Calculated properties

With r²SCAN+rVV10, we obtain for a free-standing (111) film of 3 cation layers cut from non-polar orthorhombic (Pbcn) ZrO2 (indexed on a 5.0 × 5.6 × 5.2 Å cell, bare) (remark: not checked against measurements; the Pbcn crystal isn't quite a minimum; it may have no barrier to the lower form; only metastable) a cation interlayer distance d_1,2, counted from the higher-vacuum-level face of 3.045 Å and a cation interlayer distance d_2,3, counted from the higher-vacuum-level face of 3.224 Å.